- amorphous In2O3, O atom (neighbours In at 2.06 Å (which has 5 O), In at 2.17 Å (6 O), In at 2.20 Å (4 O); 2.69 Å from the defect) at an O vacancy with one H 2.8 Å away (charge -1; as H on metal; the missing O was bonded to 4 In; the metals nearest to the vacant site are In at 1.8 Å, In at 2.1 Å, In at 2.1 Å, In at 2.6 Å and In at 3.7 Å): r²SCAN (remark: such values missed their lab check; a learned potential made the glass; it may ionize in a larger cell; metals trap two of the electrons, and in HSE06 such forms are almost never as stable as charge +1) ¹⁷O quadrupolar coupling constant C_Q 3.63 MHz, ηQ 0.02
- Zn-doped Si3Ge (P-4m2, 6.25% of Ge sites substituted, 7.5×10²⁰ cm⁻³), ordered alloy phase, periodic dopants in the neutral charge state, undoped r2SCAN lattice vectors, spin-orbit effects omitted: r²SCAN (remark: not checked against measurements) VBM shift upon doping, with host-core alignment 0.253 eV, remaining spectral weight at the top of the valence band 85 %, percentage contribution of zinc to the valence band maximum (VBM) 6.8 %, doping-induced conduction band edge shift (aligned at the host cores) 0.102 eV, unfolded weight at the conduction band edge Ec 96 %, CBM weight on Zn 1.7 %